We ran RPBE on a single C adatom on Fe(100) (remark: not checked against measurements) and found that its adsorption energy from the free atom (negative if bound) is -7.806 eV.
When the reaction O-H* + Sn(OMe)4 → O-Sn(OMe)3* + MeOH (first ligand exchange) on hydroxylated rutile SnO2(110), with 4.7 terminal OH and 4.7 bridging OH per nm² (1.29 nm² cell) is calculated with ωB97M-V//r²SCAN+rVV10 (remark: not checked against measurements; sensitive to the slab's thickness), the reaction energy (from the separated reactants to the separated products, at the best site found) is -1.20 eV.
When vacancy-assisted Mg migration in W2C [P-31m] (on W's site, paired with a vacancy of W) is calculated with DFT-r2SCAN (remark: this method missed its lab check), the activation energy of diffusion at a fixed vacancy concentration is 3.11 eV.
When randomly placed Ti atoms on Ir sites in Ir [Fm-3m] (12.0 per 100 lattice sites) is calculated with r²SCAN on PBEsol geometries, the density of states at the Fermi level is 0.78 states/(eV atom).
We ran DFT-r2SCAN on Mn replacing Ni at the coincidence interface joining the Si-terminated (111) face of NiSi2 to the Ti-terminated (111) face of TiN (one solute atom per 0.88 nm², matched at 7:12 surface cells, rotated by 10.9°, TiN strained by -2.8% and -2.8%) (remark: this method missed its lab check; an idealized interface, with no sites tried inside the TiN; the conductor would break within itself first) and found that its Rice-Wang change in the work of separation per solute atom (negative if embrittling) (solute on the TiN fracture surface) is 2.40 eV and its change in the work of separation per area (solute on the TiN fracture surface) is 0.44 J/m².
When Rh(acac)3 adsorbed on Rh(211) precovered with 0.6 CH3 per nm² (1.78 nm² cell, acac: acetylacetonate) is calculated with optB88-vdW//rev-vdW-DF2 (remark: the same calculation in rev-vdW-DF2 missed its lab check on clean surfaces), the adsorption energy (negative if bound) is -2.98 eV and the change in adsorption energy from the clean surface (positive if weaker) is 0.00 eV.
We ran r²SCAN with half a core hole on an O atom (neighbours Ga at 1.85 Å (which has 4 O), Ga at 1.93 Å (5 O), Zn at 2.12 Å (4 O), In at 2.25 Å (6 O); 3.6 Å from the defect) at an O vacancy (charge 0; the missing O was bonded to 2 In and 1 Ga; nearest metals In at 1.7 Å, In at 1.8 Å, Ga at 2.2 Å, Ga at 2.9 Å and In at 3.4 Å) in amorphous InGaZnO4 of low density (5.24 g/cm³) (1 eV broadening, energy scale calibrated to ZnO's measured peak) (remark: not checked against measurements; a learned potential made the glass) and found that its peak cross-section of the O K-edge absorption (1st of 3 peaks) is 0.83 Mb, its peak cross-section of the O K-edge absorption (2nd of 3 peaks) is 1.10 Mb and its peak cross-section of the O K-edge absorption (3rd of 3 peaks) is 1.04 Mb.
When an As_{N} center in wurtzite AlN [P63mc] (net spin 1 μB at charge +3 and 2 μB at charge +2) is calculated with DD-r²SCAN (remark: the spin is unsure; such values missed their lab check), the vertical emission energy if radiative (electron capture at charge +3) is 3.10 eV and the vertical photoionization energy (hole release from charge +3) is 3.55 eV.
We ran DD-r²SCAN on a H_{i} center in alpha-BeO (net spin 0 μB at charge +1 and 1 μB at charge 0, in a metastable form at charge +1) (remark: one charge is never the lowest (negative U); other motions may carry the capture; one vibration describes it poorly; the carrier changes its orbital on the way; such barriers missed their lab check, and real ones can be far lower) and found that its Marcus capture barrier (hole capture at charge 0) is 0.40 eV.
We ran B3LYP-D4/C-PCM on the second intermediate in the aqueous cleavage of the Si-Si bond of SiHF2-SiH3 (a cluster model of silicon) by HF2⁻ with NH4⁺ (3 further explicit waters, etchant at 1 mol/L, its parts already together, associative path; at this point: adduct) and found that its Si-Si distance (bond to the leaving group) is 2.388 Å.
When W(CH3)(CH)(ads) → W(CH3)(ads) + CH(ads) on W(110) is calculated with optB88-vdW//rev-vdW-DF2 (remark: this method puts whole depositions too far uphill), the reaction energy (each species adsorbed separately) is 0.07 eV.
We ran HSE06 ΔSCF on r²SCAN+rVV10 geometries on an Al atom (in C4H10AlO; bonded to O and C, and to 2 O of the surface) of the adsorbed product of the step AlMe2(OiPr) → AlMe(OiPr)* + Me* on clean wz-ZnO(10-10) surface (coverage 0.75 per nm²) (remark: its lab check passed, but had no case like this; its calibration, in a metal, may not carry over; the product may have lower forms) and found that its core-level Al 2p3/2 binding energy (from the vacuum level of the adsorbate-free surface, calibrated to one measured line) is 78.85 eV.
We ran RPBE on Y at the Σ13 (320)[001] symmetric tilt grain boundary in fcc Cu (one solute atom per 0.69 nm²) (remark: only its sign in r2SCAN was checked against measurements) and found that its Rice-Wang change in the work of separation per solute atom (negative if embrittling) (solute at its most stable site on either fracture surface) is 0.04 eV.
We ran DFT-PBEsol on zinc blende ZnO with Hf on 2.08% of the cation sites and compensating vacancies on 2.08% of the cation sites (stress-free, one quasi-random Zn46HfO48 cell) (remark: not checked against measurements) and found that its energy relative to the wurtzite phase is 21.4 meV per formula unit.
We ran BEEF-vdW on rescaled rev-vdW-DF2 geometries on Nb substituting for one Pt atom in the first layer of the Pt(111) surface (remark: the same calculation in rev-vdW-DF2 missed its lab check on pure metals) and found that its substitution energy (Nb taken from solid Nb, Pt returned to solid Pt) is -2.27 eV and its segregation energy (from the like site 4.6 Å deep, negative if this site is favored) is 1.01 eV.
When an O atom (bonded to 4 In; 3.88 Å from the defect) at interstitial H (charge +1; as a hydroxyl; nearest metals Ga at 2.3 Å, In at 2.4 Å, Ga at 2.6 Å, In at 3.0 Å and In at 3.4 Å) in a-InGaO (In:Ga = 2:1) is calculated with HSE06 on r²SCAN geometries (remark: such values missed their lab check; a learned potential made the glass), the quadrupole coupling C_Q of ¹⁷O is 2.30 MHz.
When gaseous FeCl2(CO)3 (name: tricarbonyldichloroiron) is calculated with binary-encounter-Bethe (BEB) theory on Hartree-Fock orbitals with an ωB97M-V threshold (remark: not checked against measurements; a ground state's spin is unsure), the total electron-impact ionization cross section at 10 eV is 0.0176 Å² and the total electron-impact ionization cross section at 12 eV is 0.215 Å².
When a Va_{As}-Ga_{As} pair in zinc blende GaAs [F-43m] (in its lowest form at each charge) is calculated with DFT-r2SCAN, the transition level above valence band (+1/0) is 0.16 eV, the pressure coefficient of the transition level's height above the valence band (+1/0) is -186 meV/GPa and the pressure coefficient of the transition level's depth below the conduction band (+1/0) is 297 meV/GPa.
When an N atom (bonded to H, and to O and Al of the surface; donating an H bond to O) of intact adsorbed NH on clean α-Al2O3(0001) slab (coverage 0.73 per nm²) is calculated with r²SCAN+rVV10, the bond length N-H is 1.02 Å, the bond length N-O (to the surface) is 1.58 Å, the bond length N-Al (to the surface) is 1.86 Å, the hydrogen-bond length from H to its acceptor (donated to O) is 2.29 Å and the height above the adsorbate-free surface's top heavy atom is 1.4 Å.
We ran rev-vdW-DF2 on Si2H6 adsorbed on Ru(10-15) precovered with 2.4 Me-amd per nm² (1.69 nm² cell, Me-amd: N,N'-dimethylacetamidinate) (remark: this method missed its lab check on clean surfaces; an adsorbate has partly split; an adsorbed state may be short-lived; it may split as it lands) and found that its adsorption energy (negative if bound) is -4.01 eV.
When Zn2SnO4 (P4122) with 6.25% of the O sites occupied by F (3.1×10²¹ cm⁻³) (periodic array of neutral dopants, site beside 3 Zn and 1 Sn, at the undoped r2SCAN lattice, site symmetry 1, no spin-orbit coupling) is calculated with HSE06 on r²SCAN geometries (remark: this method missed its lab check; another form is close in energy, and other methods may prefer it; the Fermi level is uncertain), the Fermi level above the valence band edge is 4.718 eV and the rise of the absorption edge is 1.492 eV.
We ran r²SCAN+rVV10 on rock-salt MgO co-substituted on the Mg site by 2 Sc and 2 Li in 16 formula units (lowest arrangement found, stress-free, space group C2/m) (remark: not checked against measurements) and found that its share of O in the valence band edge is 0.97, its share of Sc in the conduction band edge is 0.85 and its share of O in the conduction band edge is 0.13.
We ran r²SCAN on r²SCAN+rVV10 geometries on a t-ZrO2 (101) slab in vacuum (P42/nmc, 6 cation layers) (indexed on a 3.6 × 3.6 × 5.2 Å cell, with 2 H2O taken up on each face, doped with 2 Gd for Zr and 1 O vacancy per 45 Å² cell, dopants in the second cation layer) (remark: the same calculation in r2SCAN+rVV10 missed its lab check; includes a lasting rearrangement of the host) and found that its segregation energy from the film's middle (negative if favorable) is -0.257 eV per Gd.
When one sulfur atom introduced into the amorphous MoN structure (in one cell, at the most stable site, with nearby atoms Mo 2.39, Mo 2.44, Mo 2.52, Mo 2.54, Mo 2.60, N 2.73, Mo 2.77, Mo 2.90 Å away, without zero-point energy) is calculated with DFT-r2SCAN (remark: not checked against measurements; a most stable site has a host atom moved to another place, and a lower one may have been missed; a learned potential made the glass), the solution energy at the most stable site (per atom, from triplet S2 gas) is -0.98 eV.
When a free-standing (-111) film of 6 cation layers cut from monoclinic (P21/c) Hf0.5Zr0.5O2 (Hf and Zr in alternate planes, bare, doped with 1 Ta for Hf and 1 N for O per 44 Å² cell, dopants in the second cation layer) is calculated with one-shot HSE06 on r²SCAN+rVV10 orbitals and geometries (remark: not checked against measurements; the k-mesh can miss a band edge), the ionisation energy (face near the dopants) is 7.60 eV, the ionisation energy (far face) is 7.51 eV, the electron affinity (face near the dopants) is 2.56 eV, the electron affinity (far face) is 2.47 eV and the calculated band gap (counting any surface states) is 5.04 eV.
We ran DD-PBE0 on HSE06 geometries on a La_{Zr}-La_{Zr} pair in monoclinic ZrO2 [P21/c] (charge -1, spin 1/2, about C1 symmetry, nucleus: La with 7 O at 2.21 to 2.54 Å, part of the defect, 2.54 Å from the atom with the most spin) (remark: this charge is never the stable one; the isotropic part lacks core polarization) and found that its isotropic ¹³⁹La hyperfine coupling a is 20.6 MHz and its axial ¹³⁹La hyperfine coupling b (A∥ = a + 2b) is 14.5 MHz.
We ran RPBE on rescaled r²SCAN geometries on one boron atom introduced into the amorphous WN structure (mean over cells, without zero-point energy) (remark: not checked against measurements; a most stable site has a host atom moved to another place, and a lower one may have been missed; one hop may have a higher saddle; an unconverged hop may be higher; for H in metallic glasses such barriers are mostly above the measured ones; a learned potential made the glass) and found that its activation energy of diffusion is 2.99 eV.
We ran DFT-r2SCAN on a Ga atom (bonded to 4 O; 2.69 Å from the defect) at interstitial H (charge -1; as a hydroxyl; nearest metals Zn at 2.5 Å, Ga at 2.5 Å, Zn at 2.6 Å, Ga at 2.7 Å and Zn at 2.8 Å) in a-In–Ga–Zn–O with cation ratio In:Ga:Zn = 1:1:2 (remark: such values missed their lab check; a learned potential made the glass; metals trap two of the electrons, and in HSE06 such forms are almost never as stable as charge +1; includes a lasting rearrangement of the glass) and found that its quadrupole coupling C_Q of ⁷¹Ga is 22.1 MHz and its field-gradient asymmetry η is 0.70.
When the reaction O-H* + CoCp(CO)2 → O-Co(CO)2* + CpH (first ligand exchange) on hydroxylated HfO2 (monoclinic) (-111), 2.3 terminal + 2.3 bridging OH/nm^2 (1.31 nm² cell) is calculated with r²SCAN+rVV10 (remark: not checked against measurements), the adsorption energy before reaction (negative if bound) is -1.06 eV, the reaction energy (from the separated reactants to the separated products) is 0.65 eV, the reaction energy (from the separated reactants to the separated products, at the best site found) is 0.60 eV, the reaction energy (from the separated reactants to the adsorbed products, before desorption) is -0.05 eV and the desorption energy of the gaseous product is 0.70 eV.
We ran r²SCAN+rVV10 on the reaction O-Si(OMe)3* + H2O → O-Si(OH)(OMe)2* + MeOH (co-reactant's ligand exchange; following O-H* + Si(OMe)4 → O-Si(OMe)3* + MeOH; the grafted Si is bonded to one O of the surface) on α-cristobalite SiO2(101) with a single-silanol density of 4.9 nm⁻² (1.63 nm² cell) and found that its zero-point correction to the activation barrier (from the adsorbed state) is -0.08 eV, its zero-point correction to the transition-state energy (relative to the separated reactants) is 0.02 eV, its zero-point correction to the adsorption energy before reaction is 0.10 eV and its zero-point correction to the reaction energy (from the separated reactants to the separated products) is 0.05 eV.
When the reaction PtF6* → PtF5* + F* on Si-terminated PtSi(011) (axes b < a < c) precovered with 5.7 Cl per nm² (1.58 nm² cell) is calculated with harmonic transition-state theory on optB88-vdW//rev-vdW-DF2 (remark: the same calculation in rev-vdW-DF2 missed its lab check on clean surfaces' barriers; the surface itself rearranges; the layer rearranges into a higher form than its reference, and a lower one may exist; any barrier to entering the layer is left out; no saddle, as the path falls straight to the products; may be too fast, as any rise to the separated fragments isn't counted; further bonds break past the saddle), the log10 of the reaction probability per collision from the gas (300 °C, if the layer doesn't block it) is 0.0.
When Al(C2H5)3 adsorbed on Al/Ir-terminated IrAl(110) precovered with 3.9 C2H5 per nm² (1.02 nm² cell) is calculated with rev-vdW-DF2 (remark: an adsorbed state may be short-lived; it may split as it lands), the net Bader charge on the adsorbate is 0.07 e, the work function change on adsorption is 0.30 eV and the highest harmonic wavenumber of the adsorbate is 2983 cm-1.